Simulation summary

Si3SnO6 [R-3m]
functional: PBEsol
remark: without LO-TO splitting
ω_max(Γ): 792 1/cm

AuAlS2 [I-42d]
functional: r2SCAN+D3(BJ)
theoretical Eg^dir: 1.330 eV

Ga3Y [Pm-3m, cubic]
functional: SCAN
volume per atom: 19.0 Å^3/atom

AlLi2S2Se2Y [C2, monoclinic]
functional: r²SCAN
lowest optical phonon frequency at Γ (imaginary shown as negative): 78.56 1/cm

LuSeH [P-6m2]
functional: PBEsol
static dielectric constant κ: 14.6

Ag2BaMgSr2 [I4mm, tetragonal]
functional: PET-MAD-S 1.6 (machine-learned potential)
bulk elastic modulus: 26 GPa

O4Zn2Zr [Imma, orthorhombic]
functional: r²SCAN
theoretical energy band gap: 2.73 eV

AuFRb2 [R-3m, rhombohedral]
functional: revM11
theoretical energy band gap: 6.21 eV